Computed values

At the r2SCAN meta-GGA level, a silicon substitutional on arsenic (SiAs) in AsCNbTa (space group P3̄m1) (1 out of 8) shows a DOS within ~0.4 eV of E_F of 0.307 states/eV per atom.
At the HSE06 hybrid DFT level, Co₃Ga₂V (space group P4/mmm) shows a calculated E_gap of 0.00 eV.